| Crystal | Space group | Case | Functional | Remark | Result |
|---|---|---|---|---|---|
| fluorite-type PtSn2 | - | Ge_Pt, substitution level 1/8 | OFR2 | doubtful | density of electronic states g(E) within roughly 0.4 eV on either side of the Fermi level 0.457 states/eV per atom |
| TiSnSe4 | P-3m1 | Al_Sn, substitution level 1/6 | rVV10 | - | energy of substitution -0.87 eV |
| Zr5Ga3O | P6_3/mcm | Hf_Zr (17-fold site), substitution level 1/20 | DFT-PBEsol | - | density of electronic states g(E) within roughly 0.4 eV on either side of the Fermi level 0.618 states/eV per atom |
| Sc4GeSe3 | I4/mmm | N_i (q = 0), 32-atom cell, chemical potentials of the pure elements | DFT-r2SCAN | - | formation enthalpy -0.04 eV |
| Au4In2Sb | P21/m | neutral Au vacancy (7-fold site), 28-atom cell, from the pure elements | PET-MAD-S 1.6 (machine-learned potential) | - | formation enthalpy 0.72 eV |
| InAlPSb(11-20) slab | R3m | 4.2 Å slab | HSEsol+SOC | doubtful: it includes the strain energy of another functional's geometry | surface energy per unit area 0.40 J/m² |
| w-BN | P63mc | Cr substituting for B, 1 in 24 | DFT-PBEsol | - | total magnetization of the cell 3 μB; largest on-site spin moment 2.542 μB |
| NbCo3Al2 | P4/mmm | - | MACE-MPA-0 (machine-learned potential) | - | bulk elastic modulus 189 GPa |